hydrogen at the Σ13 (320) symmetric tilt boundary about the [001] axis in fcc copper, solute coverage 1.45 atoms/nm² by r²SCAN (remark: this method missed its lab check) -> solute segregation energy from its most stable site in bulk Cu to the most favourable segregation site (negative for exothermic segregation) -0.26 eV